{"compound": "orthorhombic Sr3GeTe4", "space_group": "Pmn2_1", "method": "r2SCAN+rVV10", "rms displacement at 298 K (Te, a) [Å]": 0.121, "rms displacement at 298 K (Te, b) [Å]": 0.120, "rms displacement at 298 K (Te, c) [Å]": 0.120}
{"compound": "marcasite LiO2", "space_group": "Pnnm", "method": "r²SCAN", "rms displacement at 298 K (Li, a) [Å]": 0.117, "rms displacement at 298 K (Li, b) [Å]": 0.112, "rms displacement at 298 K (Li, c) [Å]": 0.130, "rms displacement at 298 K (O, a) [Å]": 0.091, "rms displacement at 298 K (O, b) [Å]": 0.093, "rms displacement at 298 K (O, c) [Å]": 0.124}